Formula & Symmetry & Case & Method & Remark & ΔHf [eV atom⁻¹] \\
\hline
C2CrMo2 & R-3m & - & RPA@PBEsol & doubtful: it includes the strain energy of another functional's geometry & 0.01 \\
magnesium metastannate (MgSnO3) & P4mm & - & r²SCAN+rVV10 & - & -2.03 \\
GeNO2Y & Imma & - & SevenNet-l3i5+D3(BJ) (machine-learned potential) & - & -1.88 \\
N2OScTa & P4mm & - & RPA@r²SCAN & - & -1.79 \\
CHf4O & I41md & - & LDA & doubtful: it includes the strain energy of another functional's geometry & -1.40 \\
CoNi2Ga & P4/mmm & - & AM05 & doubtful: it includes the strain energy of another functional's geometry & -0.21 \\
Cd2PbSeTe2 & I4/mmm & - & r2SCAN & - & -0.49 \\
Al2GaSb3 & P3m1 & P3m1 chemical order, 17% hetero-pairs & PET-OMat-S (machine-learned potential) & - & -0.14 \\
AlCd2CuTe4 & I-42m & - & r2SCAN & - & -0.49 \\
GdOPPt & P4/nmm & - & mBEEF & doubtful: it includes the strain energy of another functional's geometry & -1.96 \\
In5C3As & P63mc & - & r2SCAN & - & 0.66 \\
GeMn4Te5 & R-3m & - & PBEsol & not the ground state & 0.05 \\
Rh4YZnZr2 & R-3m & - & PBEsol & - & -0.72 \\
C2LuPt & P4/nmm & - & PET-OMat-S (machine-learned potential) & - & -0.10 \\
Rb2Sn2SrTe4 & C2/m & - & PBEsol & - & -0.86 \\
Al3As6Ga2In & P3m1 & - & PET-OMat-S (machine-learned potential) & - & -0.37 \\